{"formula": "beta-Ga2O3", "case": "Ca_Ga-V_O associate, charge +3, spin 1, on the Ga site with 4 O at a mean 1.84 Å and the O site with 3 Ga at a mean 1.91 Å, about C1 symmetry, nucleus: Ca with 5 O at 2.09 to 2.50 Å, part of the defect, 2.37 Å from the atom with the most spin", "xc": "DFT-HSE06", "remark": "the isotropic part lacks core polarization", "smallest-magnitude principal value of the ⁴³Ca hyperfine tensor [MHz]": 2.72, "intermediate-magnitude principal value of the ⁴³Ca hyperfine tensor [MHz]": 2.84, "principal ⁴³Ca hyperfine coupling largest in magnitude [MHz]": 2.97}